Crystal & Case & Theory & Remark & Result \\
\hline
α-quartz SiO2(0001) with 9.7 geminal silanols per nm² & surface O atom (bonded to H and Si, and to B of the adsorbate; donating an H bond to O; 0.2 Å below the adsorbate-free surface's top heavy atom) beside intact adsorbed BH3, coverage 0.70 per nm² & r2SCAN ΔSCF on r2SCAN+rVV10 geometries & its lab check passed, but had no case like this & core-level O 1s binding energy (from the vacuum level of the adsorbate-free surface, calibrated to one measured line) 539.18 eV; core-level O 1s binding-energy shift (relative to the substrate's own line) 1.18 eV; initial-state part of the O 1s shift (relative to the substrate's own line) 0.97 eV; final-state (screening) part of the O 1s shift (relative to the substrate's own line) 0.21 eV \\
Ge_Zn-doped Zn2SnO4 (P4122) at 6.25% site fraction, 1.5×10²¹ Ge/cm³ & periodic array of neutral dopants, site beside 4 O, at the undoped r2SCAN lattice, second-lowest competing form, moved to the site beside 6 O, site symmetry 2 & r2SCAN meta-GGA & not checked against measurements & energy relative to the preferred form with site symmetry 2 0.29 eV; mean nearest-neighbor distance of Ge 1.955 Å; shortest nearest-neighbor distance of Ge 1.909 Å; longest nearest-neighbor distance of Ge 2.012 Å; displacement of Ge from the lattice site 0.05 Å \\
splitting of surface-bound CH3CH(CH3)OH into surface-bound CH3CH(CH2)OH and one hydrogen adatom on iridium (111) precovered with methylcyclopentadienyl at an areal density of 1.9 nm⁻² & 1.61 nm² cell & rev-vdW-DF2 & this method missed its lab check on clean surfaces' barriers & activation barrier from the adsorbed reactant 0.78 eV \\
TeZn & H substitutional on Te (H_{Te}), charge +1, H relaxed off the site, like an interstitial beside a vacancy & HSE06 (partly with r2SCAN force constants) + T-matrix & not checked against measurements; the defect's scattering is probably a little low; a charged defect's resonance can depend on the cell's size & lowest resonant phonon-scattering frequency (sharp or broad, from the scattering phase shifts) 2.5 THz \\
GaN(0001), with three F for every four top Ga atoms, after adsorbing 7.6 HF per nm² & 1.05 nm² cell & r2SCAN+rVV10 & a rebuilt layer, which a real surface needn't reach; from a provisional projection; the polar slab has an unscreened field & mean ICOHP of the intact back bonds to F before the modification (lifted surface Ga bonded to 3 F of the added atoms) -4.37 eV; mean ICOHP of the intact back bonds to F after the modification (lifted surface Ga bonded to 3 F of the added atoms) -4.29 eV \\
thermal ALD of Ni2Al3 on Al-terminated Ni2Al3(10-11) from Ni(CH2CHCH2)2, then Al(CH3CH(CH2)CH3)3 & doses: 10 Pa for 2 s then 100 Pa for 10 s, with 5 s purges & a mean-field microkinetic model on r2SCAN+rVV10//rev-vdW-DF2 (worse than guessing on published processes) & this model missed its lab check; growth from the precursor alone may be false; the precursor already loosens a ligand as it lands; the model has no sink for the precursor's carbon, so any that stays limits growth; growth, with solid C favoured; the co-reactant alone keeps depositing its own metal & net Al growth per cycle (100 °C) 0.74 atoms/nm²; net Ni growth per cycle (100 °C) 0.52 atoms/nm² \\
individual Ti adatom on Ta(110) at +1.5% (tensile) in-plane biaxial strain & - & r2SCAN+rVV10 & not checked against measurements; functionals disagree on its spin & hopping diffusion barrier in the easiest direction 0.233 eV \\
P42/nmc tetragonal Hf0.5Zr0.5O2 containing 3.12% silicon and 3.12% cerium on the metal sites & stress-free, one quasi-random Hf15Zr15SiCeO64 cell & HSE06 hybrid DFT & not checked against measurements; the tetragonal cell is distorted, and is tetragonal only on average & mean optical permittivity 4.54 \\